Calculated properties

Within r²SCAN shifted to the HSE06 gap, Cd7MgO8 (P3m1) is found to have a theoretical absorption onset energy minus bandgap of 0.01 eV, an absorption threshold for vertical transitions at α = 10 μm⁻¹ of 2.12 eV, an optical absorption coefficient for vertical transitions at a wavelength of 589 nm of 9.9 per μm and a maximum theoretical PV efficiency for a 0.5-micrometer-thick absorber (direct absorption only) of 32.1 %. AgVS2 (P-6m2) was studied in HSE06, where its theoretical direct gap Eg^dir equals 0.58 eV. Within r²SCAN, Cs2O13P4Ti (P-1) is found to have a stiffness matrix element C24 of 2.2 GPa, a stiffness matrix element C25 of 2.1 GPa, a stiffness matrix element C26 of -9.9 GPa, a stiffness matrix element C34 of 3.7 GPa, a stiffness matrix element C35 of 0.4 GPa and a stiffness matrix element C36 of -0.2 GPa. Y2Ru3Zn (R-3m) was studied in r²SCAN, where its site-projected magnetic moment of Y equals -0.14 Bohr magnetons and its site-projected magnetic moment of Ru equals 0.77 Bohr magnetons. Cu2Ga2Pd (C2/m) was studied in r²SCAN, where its L* value equals 83, its a* coordinate in CIELAB color space equals 1, its b* value equals 8 and its metric chroma C*ab equals 8. AuKPuS3 (Cmcm) was studied in r²SCAN+rVV10, where its barycentre of the filled part of the Pu 5f band referenced to the valence band edge Ev equals -1.37 eV, its S 3p orbital occupancy per atom equals 4.6 and its barycentre of the filled part of the S 3p band referenced to the valence band edge Ev equals -2.69 eV. Within r²SCAN, PSTi2 (R3m) is found to have a ΔEf of -1.4 eV/atom. Within r²SCAN, V3MoCr2 (P4/mmm) is found to have a ΔEf of 0.0 eV/atom. C20H22N2O10 (P-1) was studied in r²SCAN, where its r²SCAN energy gap without spin-orbit interaction equals 2.16 eV. C8H9NO5S (P-1) was studied in r²SCAN+rVV10, where its electron DOS effective mass equals 2.5 m_e, its Nc at 300 K equals 1e+20 cm^-3, its CB1–CB2 separation equals 0.44 eV, its hole mass equals 4.2 m_e, its effective hole mass for density of states calculations equals 5.6 m_e and its VB effective density of states at 300 K equals 3.3e+20 cm^-3. C9H7N5 (P-1) was studied in r²SCAN + SOC, where its VB spin splitting equals 0.00 meV, its VB spin-splitting coefficient α equals 0.00 eV Å, its conduction-band spin splitting equals 0.00 meV and its conduction band spin splitting parameter αc equals 0.00 eV Å. CaO2SSn (P4mm) was studied in r²SCAN, where its volume equals 17 Å³ per atom. Am2K2O7Ra (I4/mmm) was studied in r²SCAN, where its K 3p orbital occupancy per atom equals 6.0, its barycentre of the filled part of the K 3p band referenced to the valence band edge Ev equals -12.46 eV, its Am 6d orbital occupancy per atom equals 1.6, its barycentre of the filled part of the Am 6d band referenced to the valence band edge Ev equals -3.21 eV, its Am 5f orbital occupancy per atom equals 5.8 and its barycentre of the filled part of the Am 5f band referenced to the valence band edge Ev equals -1.36 eV. Within HSE06, BaF8Lu2 (C2/m) is found to have a theoretical band gap Eg of 9.4 eV. Within r²SCAN, Ba2In3Pt2 (C2/m) is found to have a Ba 5p orbital occupancy per atom of 5.9, a barium 5p band centre (filled states only, Fermi level at zero) of -13.96 eV, a Pt 5d orbital occupancy per atom of 9.2, a platinum 5d band centre (filled states only, Fermi level at zero) of -3.06 eV, an In 5s orbital occupancy per atom of 1.3 and an indium 5s band centre (filled states only, Fermi level at zero) of -5.60 eV. Within HSE06, PdPt3Si2 (Pmc2_1) is found to have a theoretical band gap Eg of 0.0 eV.